{"compound": "Ca3Ta3WN8", "space_group": "R-3m", "method": "BEEF-vdW", "mean density of states in a window of roughly ±0.4 eV centred on EF [states/eV per atom]": 0.386}
{"compound": "TaNb7P8", "space_group": "Cmm2", "method": "PBEsol", "mean density of states in a window of roughly ±0.4 eV centred on EF [states/eV per atom]": 0.253}
{"compound": "V7Ru", "space_group": "Im-3m", "system": "neutral vanadium on the ruthenium site, 32-atom host supercell", "method": "HSE06", "mean density of states in a window of roughly ±0.4 eV centred on EF [states/eV per atom]": 1.058}
{"compound": "Ta2Nb4C3", "space_group": "Cm", "system": "Mo_Nb (site 4 of 4), substituted fraction x = 1/12", "method": "MS0", "mean density of states in a window of roughly ±0.4 eV centred on EF [states/eV per atom]": 0.361}
{"compound": "RuIrCo", "space_group": "I4mm", "system": "Va_Co (q = 0), 27-atom host supercell", "method": "r²SCAN", "mean density of states in a window of roughly ±0.4 eV centred on EF [states/eV per atom]": 1.061, "spin polarisation in the vicinity of the Fermi level [%]": -11.68, "largest on-site spin moment [μB]": 1.906}
{"compound": "Mg4LaZn8", "space_group": "C2/m", "system": "Zn_Mg (q = 0) (site 1 of 2), 26-atom host supercell", "method": "PBEsol", "mean density of states in a window of roughly ±0.4 eV centred on EF [states/eV per atom]": 0.302}
{"compound": "TaW3Mo3N7", "space_group": "Cm", "system": "Va_W (q = 0) (site 1 of 3), 42-atom host supercell", "method": "HSE06", "mean density of states in a window of roughly ±0.4 eV centred on EF [states/eV per atom]": 0.309}
{"compound": "Zr4TiN5", "space_group": "I4/m", "system": "neutral N interstitial, 30-atom cell", "method": "PBEsol", "mean density of states in a window of roughly ±0.4 eV centred on EF [states/eV per atom]": 0.338}
{"compound": "Nb3Se4", "space_group": "P63/m", "method": "r²SCAN", "mean density of states in a window of roughly ±0.4 eV centred on EF [states/eV per atom]": 0.427}
{"compound": "BaMgIn3", "space_group": "I-4m2", "method": "MS0", "mean density of states in a window of roughly ±0.4 eV centred on EF [states/eV per atom]": 0.319}
{"compound": "Hf8C3N2", "space_group": "C2/m", "system": "S_C (site 2 of 2), substituted fraction x = 1/6", "method": "HSE06", "mean density of states in a window of roughly ±0.4 eV centred on EF [states/eV per atom]": 0.358}
{"compound": "BaMgZn2Ga2", "space_group": "P-3m1", "system": "Va_Ba (q = 0), 24-atom host supercell", "method": "mBEEF", "mean density of states in a window of roughly ±0.4 eV centred on EF [states/eV per atom]": 0.412}
{"compound": "Cu2ZnSnSe3Te", "space_group": "Cm", "method": "rev-vdW-DF2", "mean density of states in a window of roughly ±0.4 eV centred on EF [states/eV per atom]": 0.164}
{"compound": "MgRh2", "space_group": "Fd-3m", "system": "Ba_Mg, substituted fraction x = 1/8", "method": "r²SCAN", "mean density of states in a window of roughly ±0.4 eV centred on EF [states/eV per atom]": 0.871}
{"compound": "ZrNbGe2Sb2", "space_group": "P4mm", "method": "LAK", "mean density of states in a window of roughly ±0.4 eV centred on EF [states/eV per atom]": 0.283}
{"compound": "Rh2PtIn", "space_group": "P4/mmm", "system": "Cd_In, substituted fraction x = 1/8", "method": "HSE06", "mean density of states in a window of roughly ±0.4 eV centred on EF [states/eV per atom]": 0.537}